F2 adsorbed on aminated monoclinic HfO2(001), with 3.8 bridging NH2 and 3.8 bridging OH per nm², coverage 0.95 per nm², intact
functional: HSE06-D3//r²SCAN+rVV10
remark: not checked against measurements; the surface is metastable, as it has a lower form; at best metastable, as a reacted form is lower in r2SCAN+rVV10
Ead (negative values indicate attraction to the surface): -0.01 eV